Formula  Symmetry  Functional  Silver 4d occupation number per atom  Silver 4d band centre (filled states only, Fermi level at zero) [eV]  Indium 5s occupation number per atom  Indium 5s band centre (filled states only, Fermi level at zero) [eV]  Indium 5p occupation number per atom  Indium 5p band centre (filled states only, Fermi level at zero) [eV]
Ag14InBi  #123  DFT (r2SCAN)  9.9  -4.83  1.5  -5.78  2.6  -3.26